First-principles data

* RhSi (rhodium silicide) (space group Pnma, orthorhombic), migration of the Cl interstitial, at rest Cl takes a site of Si and pushes that atom out: r²SCAN+rVV10 on rescaled r²SCAN geometries (remark: not checked against measurements; the small cell strains the saddle, raising its energy; the barrier for three-dimensional diffusion is at rougher settings; one hop wasn't confirmed by a DFT saddle, so a barrier may be higher) 3D migration energy barrier E_m without zero-point correction 1.59 eV, energy barrier to diffusion in 3D with zero-point vibrational energy from r2SCAN 1.58 eV
* Ta₂C (tantalum hemicarbide) (space group P-3m1, trigonal), migration of the Cl interstitial, at rest Cl takes a site of C and pushes that atom out: r²SCAN+rVV10 on rescaled r²SCAN geometries (remark: not checked against measurements; the lowest interstitial has a host atom off its site, which may take a high barrier to reach; in the undisturbed crystal it would dissolve less, bind to vacancies more strongly and perhaps move faster; one hop wasn't confirmed by a DFT saddle, so a barrier may be higher; reaching this path from the most stable site may cost more) 3D migration energy barrier E_m without zero-point correction 3.77 eV, energy barrier to diffusion in 3D with zero-point vibrational energy from r2SCAN 3.76 eV
* AuAl₂ (purple plague) (space group Fm-3m, cubic), migration of the Ar interstitial, on the way Ar takes a site of Al and pushes that atom out: r²SCAN+rVV10 on rescaled r²SCAN geometries (remark: not checked against measurements) 3D migration energy barrier E_m without zero-point correction 0.46 eV, energy barrier to diffusion in 3D with zero-point vibrational energy from r2SCAN 0.44 eV
* TiAlN2 (space group I41/amd), C migration by the interstitial mechanism, at rest C takes a site of N and pushes that atom out: r²SCAN+rVV10 on rescaled r²SCAN geometries (remark: not checked against measurements) 3D migration energy barrier E_m without zero-point correction 2.53 eV, energy barrier to diffusion in 3D with zero-point vibrational energy from r2SCAN 2.48 eV
* TaN (tantalum nitride) (space group P-62m, hexagonal), migration of the C interstitial, at rest C takes a site of N and pushes that atom out: r²SCAN+rVV10 on rescaled r²SCAN geometries (remark: not checked against measurements; the lowest interstitial has a host atom off its site, which may take a high barrier to reach; in the undisturbed crystal it would dissolve less, bind to vacancies much more strongly and perhaps move faster; a lower path may have been missed; reaching this path from the most stable site may cost more) 3D migration energy barrier E_m without zero-point correction 5.07 eV, energy barrier to diffusion in 3D with zero-point vibrational energy from r2SCAN 5.05 eV
* MoN (molybdenum mononitride) (space group Pnma, orthorhombic), migration of the He interstitial: PBEsol on rescaled r²SCAN geometries (remark: not checked against measurements) 3D migration energy barrier E_m without zero-point correction 1.61 eV, energy barrier to diffusion in 3D with zero-point vibrational energy from r2SCAN 1.58 eV
* Ni₃Si (trinickel silicide) (space group Pm-3m, cubic), migration of the He interstitial: r²SCAN (remark: not checked against measurements) 3D migration energy barrier E_m without zero-point correction 0.46 eV, migration energy for three-dimensional diffusion including zero-point energy 0.44 eV
* CoSi (cobalt monosilicide) (space group P2₁3, cubic), migration of the Cl interstitial: PBEsol on rescaled r²SCAN geometries (remark: not checked against measurements; the small cell strains the interstitial, raising its energy; the small cell strains the saddle, raising its energy; an unconverged hop may be higher; a lower path may have been missed) 3D migration energy barrier E_m without zero-point correction 0.66 eV, energy barrier to diffusion in 3D with zero-point vibrational energy from r2SCAN 0.65 eV
* VSi₂ (vanadium disilicide) (space group P6₂22, hexagonal), migration of the Br interstitial, at rest Br takes a site of Si and pushes that atom out: RPBE on rescaled r²SCAN geometries (remark: not checked against measurements; the lowest interstitial has a host atom off its site, which may take a high barrier to reach; in the undisturbed crystal it would dissolve less, bind to vacancies much more strongly and perhaps move faster; the small cell strains the saddle, raising its energy) 3D migration energy barrier E_m without zero-point correction 1.56 eV, energy barrier to diffusion in 3D with zero-point vibrational energy from r2SCAN 1.56 eV
* Al3 Ru2 (space group I4/mmm, tetragonal), migration of the He interstitial: r²SCAN+rVV10 on rescaled r²SCAN geometries (remark: not checked against measurements; reaching this path from the most stable site may cost more) 3D migration energy barrier E_m without zero-point correction 1.21 eV, energy barrier to diffusion in 3D with zero-point vibrational energy from r2SCAN 1.19 eV